The reaction Hf(OtBu)4 → Hf(OtBu)3* + OtBu* (Hf(OtBu)4 = tetrakis(tert-butoxo)hafnium) at a full inhibitor layer of (dimethylamino)trimethylsilane (bound by SiMe3(NMe2) → SiC5H14N* + ½ H2; 2.0 per nm²) on bare W(110) (1.48 nm² cell, gas at 10 Pa) was studied in transition-state theory on rev-vdW-DF2//r2SCAN+rVV10 (remark: not checked against measurements; from a constrained structure, not a true saddle; the inhibitors move aside, over an unknown barrier; with estimated vibrations), where its log10 k_fwd (k_fwd in s⁻¹, adsorbed reactant) at 250 °C equals -27.6.
Within r2SCAN+rVV10//rev-vdW-DF2, surface-bound CH2N on silicon-terminated tetragonal MoSi2(112) (remark: the same calculation in rev-vdW-DF2 missed its lab check) is found to have a ΔEf (vs. CH4(g), NH3(g), H2(g)) of 1.16 eV.